First-principles data

Calculations on silicon incorporated on the boron sublattice complexed with carbon incorporated on the boron sublattice in zinc blende boron nitride (+1 charge state, S = 1/2, symmetry close to Cs) with r²SCAN on HSE06 geometries (remark: this charge is never the stable one) yield a net spin on all the B atoms of 0.17 electrons, a net spin on all the C atoms of 0.62 electrons, a net spin on all the N atoms of 0.20 electrons and a net spin on all the Si atoms of 0.01 electrons.